DFT results

| Crystal | System | Theory | Remark | Result |
|---|---|---|---|---|
| Si(100)-(2×1):H with one H per dimer atom | reaction Si-H* + AsH3 → Si-AsH2* + H2, 1.18 nm² cell | r²SCAN+rVV10 | this method missed its lab check on barriers | activation barrier from the adsorbed state 2.03 eV; apparent activation energy relative to the separated reactants 1.84 eV |
| SiO2(101) (α-cristobalite, 4.9 single silanols/nm²) | reaction O-H* + SiMeCl3 → O-SiMeCl2* + HCl (first ligand exchange), 1.63 nm² cell | HSE06-D3(BJ)//r²SCAN+rVV10 with a ωB97M-V cluster correction | r2SCAN+rVV10 missed its lab check on barriers | activation energy from the adsorbed state 0.84 eV; energy of the transition state with respect to the infinitely separated reactants 0.27 eV; E_a,rev (from adsorbed products) 1.31 eV; overall barrier for reaction and desorption, taken as the largest uphill energy difference from any earlier to any later state 0.84 eV |